Simulation summary

compound, space group, system, functional, remark, result, lab value
Mg8Pd, I4/mmm, "(1 0 0) surface plane, top layer Mg, then 2 Mg", r²SCAN, -, mean in-plane tensile surface stress 1.1 N/m, -
baddeleyite (zirconia), -, Mg_{Zr}–Ti_{Zr} pair, HSE, -, (2-/0) CTL above the VBM 1.35 eV; (2-/0) CTL below the CBM 3.86 eV; (3-/2-) CTL above the VBM 4.25 eV; (3-/2-) CTL below the CBM 0.95 eV, -
CuGa2AsSe2, I-4m2, self-trapped electron, r²SCAN, no self-trapped carrier was found, trapping energy 0.00 eV, -
InSiSe3, P-31m, "(10-12) surface plane, top layer Se, then Se, InSi, Se and Se, from the bulk band edges", r²SCAN+rVV10, -, electron affinity (EA) 4.80 eV, -
SrZrO3, Pnma, "Zr vacancy, in the growth that favours it most", r²SCAN with HSE06 band edges, -, ΔE_f(q = -4) with the Fermi energy at the VBM 13.21 eV, -
Ba2AsSe3Br, Pnma, Br vacancy, r²SCAN+rVV10 with HSE06 band edges, further charges may be stable, (-/+) CTL above the VBM 1.89 eV; (-/+) CTL below the CBM 0.70 eV, -
zinc oxide (ZnO), -, "hafnium hopping between interstitial positions, charge state +4", RPA+ on r²SCAN's orbitals, this method missed its lab check, E_mig (within the (0 0 1) plane) 1.96 eV, -
ScBi2, I4/mmm, -, r²SCAN+rVV10, -, N(E_F) including spin-orbit coupling 0.40 per eV per atom, -
GdV0.375Ga0.625O3, Pnma, random alloy, r²SCAN+U, -, volume 11.3 A^3/atom, -
digallium pentatelluride (Ga2Te5), Cmc21, "V_{Te}, 4a position with (x, y, z) = (0, 0.14, 0.57)", r²SCAN+rVV10 with HSE06 band edges, further charges may be stable, luminescence band width at 300 K for capture of a hole by the defect with charge -2 0.37 eV, -
TiNb3N4, Pm-3m, "(2 2 1) surface plane, top layer Nb2N2, then TiNbN2 and, on the other side, top layer TiNbN2, then Nb2N2", r²SCAN, -, γ_avg 2.39 J m-2; average isotropic surface stress (positive = tensile) 0.2 N/m, -
Cu3N, Pm-3m, interstitial Cu, HSE, -, (0/+) CTL above the VBM 0.85 eV; (0/+) CTL below the CBM 0.02 eV, -
La2In, P-6m2, "(10-10) surface plane, top layer half a plane of La, then LaIn", r²SCAN, -, electron work function 2.74 eV, -
ScAlN2, Pmc21, N_{Al}, r²SCAN with HSE06 band edges, -, luminescence band width at 300 K for capture of a hole by the defect with charge -1 0.68 eV, -
Mg(ClO4)2·2H2O, C2/m, "(100) surface, ending in O over O and 2 H", r²SCAN+rVV10, -, mean in-plane tensile surface stress 0.1 N/m, -
petedunnite (CaZnSi2O6), -, "(1 1 -1) surface plane, top layer Si, then 2 O", r²SCAN, -, displacement of surface silicon atoms away from the middle of the slab -1.05 Å, -
SiGeON2, Cmc21, random alloy, r²SCAN, -, volume 12.8 A^3/atom, -
MgCu2-type BaRh2, -, "(1 1 0) surface plane, top layer half a plane of Rh, then BaRh", r²SCAN, -, mean in-plane tensile surface stress 0.4 N/m, -
Cd3Zn2TeSe4, Imm2, "(0 1 0) surface plane, top layer Se, then Zn, from the bulk band edges", HSE, -, VBM depth below vacuum 5.71 eV, -
K2CaZr(C2O4)4·8H2O, I-4, "(1 0 0) surface plane, top layer O, then O (out of 3 O), C, half a plane of H, C, 2 O (out of 3 O), O, 2 H, 2 O and O", r²SCAN+rVV10, -, surface energy per unit area 0.45 J m-2, -
Ca3AlP3, Pnma, "Li_{Ca}, crystallographic site 4c, frac. coords. [0.27, 0.25, 0.29]", r²SCAN with HSE06 band edges, -, (-/0) CTL above the VBM 0.36 eV; (-/0) CTL below the CBM 1.20 eV, -
Sr3IrO6, P21/c, "(1 0 -1) surface plane, top layer O, then O and O", r²SCAN, -, magnetization integrated within the sphere around each topmost Ir atom 1.02 Bohr magnetons, -
CrB2, P63/mmc, "(0001) surface, ending in 2 B over Cr", r²SCAN, -, electron work function 6.41 eV, CrB2 (P6/mmm): work function = 3.18 eV
Ba3MoN4, Pbca, "neutral V_{Mo}, Mo-rich limit", r²SCAN, -, formation energy E_f 6.35 eV, -